First-principles data

Q: What does PBE give for ordered Cd0.5Zn0.5MnSe2 (Pm, #6) (+3% biaxial strain parallel to (100), zero out-of-plane strain)?
A: The mean distance to the nearest neighbour is 2.556 Å, the shortest distance from Se to its first shell of neighbours is 2.499 Å and the longest distance from Se to its first shell of neighbours is 2.708 Å.